Simulation summary

Compound, Symmetry, Method, Result
Al3Zn2La2, C2/m, r2SCAN meta-GGA, formation energy from the elements -0.44 eV atom⁻¹
FeMg2F6, P42/mnm, r²SCAN+U, E(VB) − E(VB−1) in the spin channel of the valence-band maximum 0.00 eV; separation of the valence-band edges of the two spin channels 1.84 eV
ScLiRbBr5, C2/c, r²SCAN+rVV10 shifted to the HSE06 gap, refractive index at 589 nm at 7° to the c axis 1.84; principal refractive index at 589 nm (axis close to the bc-plane normal) 1.85; refractive index n_b at 589 nm 1.86
La10S19, P42/n, r2SCAN meta-GGA, incompressibility 75 GPa
Fe2LiBr6, C2/c, r²SCAN+U+rVV10, Fe 3d electron count per atom (filled states) 6.1; VBM-referenced center of mass of the occupied Fe 3d partial DOS -4.71 eV; Br 4p electron count per atom (filled states) 5.5; VBM-referenced center of mass of the occupied Br 4p partial DOS -1.68 eV
BiAc3Cs4S8, R-3m, r²SCAN+rVV10, avg. Bader charge (Cs) 0.79 e; avg. Bader charge (Bi) 1.37 e; avg. Bader charge (Ac) 2.06 e; avg. Bader charge (S) -1.34 e
C4H6N6O3, C2/c, r²SCAN+rVV10, bulk/shear modulus ratio 1.78; v_l 4.13 km s⁻¹; speed of sound (transverse waves) 2.34 km s⁻¹; mean sound speed 2.61 km s⁻¹; T_D 370 K; minimum phonon thermal conductivity 1.1 W/mK
Ru5W2SiB2, P4/mbm, r2SCAN meta-GGA, reflectance (λ = 450 nm) 52 %; reflectance (λ = 550 nm) 53 %; reflectance (λ = 633 nm) 56 %; reflectance (λ = 650 nm) 55 %
AlIn2LaSe6, C2/c, r²SCAN+rVV10, abs(C_Q) for In 167 MHz; frequency of the uppermost In NQR line 27.3 MHz; EFG V_zz (Al) -1.97 ×10²¹ V/m²; aluminum electric field gradient (EFG) asymmetry parameter 0.55; abs(C_Q) for Al 7.00 MHz; frequency of the uppermost Al NQR line 2.00 MHz
RhWP2, P63/mmc, r2SCAN meta-GGA, bandwidth of hyperbolic dispersion 0.00 eV; mean imaginary dielectric constant ε₂ due to interband transitions at wavelengths of 800 to 2500 nm 15
Sc2NiGa5, I4/mmm, r2SCAN meta-GGA, resistivity–mean free path product along the worst axis 25.7 ×10⁻¹⁶ Ω m²
La4Se5S, Immm, r²SCAN+rVV10, m_e*[010] 0.33 m₀; electron mass parallel to the a-axis 0.33 m₀
TaNiPd2, I4/mmm, r2SCAN meta-GGA, reflectance (λ = 450 nm) 59 %; reflectance (λ = 550 nm) 57 %; reflectance (λ = 633 nm) 55 %; reflectance (λ = 650 nm) 54 %
Sn2Pd4SrBa, P-6m2, r2SCAN meta-GGA, density of states at the Fermi level 0.56 per eV per atom
Co9Nb2Sc, R-3m, r2SCAN meta-GGA, intraband plasma frequency 2.64 eV; root-mean-square Fermi velocity 1.84 ×10⁵ m/s; λ × ρ_0 15.4 ×10⁻¹⁶ Ω m²; lowest Drude plasma frequency 2.36 eV; highest plasma frequency ω_p in any direction 2.77 eV; resistivity–mean free path product along the best axis 14.0 ×10⁻¹⁶ Ω m²
Mn3Mg2O8, Pmn21, r²SCAN+U, net magnetization 0.69 Bohr magnetons per atom